Crystal & System & Functional & Remark & QTAIM charge of the attacked Si center [e] & Bader effective charge of the departing O atom [e] & net Bader charge on the reacting molecule's Cl [e] & Bader effective charge of the H atom that undergoes transfer [e] \\
\hline
amorphous Si2N2O & reaction Si-O + HCl → Si-Cl + H-O of one molecule with one Si-O bond, at one 1.6 Å bond picked as typical, with the attacked Si bonded to 3 O and 1 N, and the leaving O to 2 Si at an angle of 145° to the bond, in the product & r2SCAN+rVV10 & a learned potential made the glass; other bonds change too; the attacked bond doesn't fully break & 3.18 & -1.51 & -0.78 & 0.65 \\